Simulation summary

Task: estimate the DFT-PBEsol result for the Hf₂CuGe₂ (010) surface (C2/m) (3.8 Å slab).
Answer: surface formation energy 1.92 J/m2

Task: estimate the PET-OMAD-S (machine-learned potential) result for the AuGaSe₂ (101) surface (I4̄2m) (15.4 Å slab).
Answer: surface formation energy 0.29 J/m2

Task: estimate the PET-OMAD-S (machine-learned potential) result for the Ti₂Te₃ (001) surface (C2/m) (17.3 Å slab).
Answer: surface formation energy 0.53 J/m2

Q: What does DFT-PBEsol give for the LaZrCu (001) surface (Cmcm) (12.3 Å slab)?
A: The surface formation energy is 1.29 J/m2.